Simulation summary

Q: What does r2SCAN ΔSCF give for an O atom (neighbours Ga at 1.84 Å (which has 4 O), Zn at 1.96 Å (4 O), In at 2.15 Å (5 O)) in low-density a-InGaZnO$_{4}$ (ρ = 5.53 g/cm³) (melt-quench model no. 4, without defects) (remark: not checked against measurements; a learned potential made the glass)?
A: The O 1s chemical shift in binding energy, referenced to the average of all O sites in the defect-free film is -0.37 eV.

Q: What does r2SCAN ΔSCF on r2SCAN+rVV10 geometries give for an O atom (in C2H4O2; bonded to C, and to Si of the surface) of reacted acetic acid (turned into C3H7O2 (with CH3 from the slab, on Si)) on non-crystalline SiO$_{2}$ carrying 4.1 Si-CH$_{3}$ terminations per nm² of surface (θ = 0.69 nm⁻²) (remark: not checked against measurements; one small patch, and a learned potential made the glass; other products may be lower)?
A: The O 1s core-level shift (CLS) from the line of O bound to C in gas-phase AcOH is -1.45 eV, the O 1s CLS in the initial-state approximation, relative to O bonded to C in isolated AcOH molecules is -0.09 eV and the O 1s final-state shift (screening part only) vs. C-bonded O in AcOH(g) is -1.36 eV.